Calculated properties

At the r²SCAN level, a bromine atom occupying an oxygen lattice site (BrO) (site 3 of 3) in rhombohedral Ba3La4O9 (R3, #146) (1 in 18) shows a substitution energy of 2.87 eV. According to PBEsol, a palladium atom occupying a ruthenium lattice site (Pd_{Ru}) in cubic VMnRuZn (F-43m, #216) (1 in 8) (remark: doubtful) has a substitution energy of -0.35 eV.